Formula	Case	Functional	Remark	Result
HCHO adsorbed on Ru(0001), with a full layer of H in fcc hollows	coverage 0.99 per nm², reacted: CH3O (with H from the surface, on Ru)	vdW-DF2	not checked against measurements; other products may be lower	reactive chemisorption energy, gas-phase reference (negative = exothermic) -0.98 eV
bare AlN(11-20)	reaction Al(CH3)3(g) → Al(CH3)2* + CH3* (dissociative adsorption; Al(CH3)2 goes to the N atom and CH3 to the Al atom) at two bonded surface atoms (bare Al and bare N), 1.07 nm² cell	rev-vdW-DF2//r2SCAN+rVV10	not checked against measurements	E_ads of the unreacted molecule (negative = bound) -2.63 eV